Compound  Symmetry  Case  Theory  Remark  Result
orthorhombic AgHS  No. 40  -  HSE  doubtful: it relaxed to a cell whose proportions differ from the given one's by over 8%  calculated band gap Eg 1.91 eV
tetragonal BaSr8Ca4 (100) surface  No. 87  d_slab = 22.1 Å  r²SCAN  -  surface energy γ 0.45 J m⁻²